{"formula": "amorphous InGaZnO4", "case": "O atom (neighbours Ga at 1.88 Å (which has 4 O), Zn at 2.04 Å (4 O), In at 2.11 Å (5 O), Zn at 2.37 Å (4 O); 2.05 Å from the defect) at an O vacancy (charge +2; the missing O was bonded to 2 In and 2 Zn; nearest metals Zn at 2.1 Å, In at 2.3 Å, In at 2.4 Å, Zn at 2.6 Å and Ga at 3.2 Å)", "xc": "LAK with a full core hole on r2SCAN geometries", "remark": "such values missed their lab check; a learned potential made the glass", "shift of the onset of the O K-edge absorption (relative to the same atom without the defect) [eV]": -0.24, "shift of the centroid of the O K-edge absorption (relative to the same atom without the defect) [eV]": -0.40}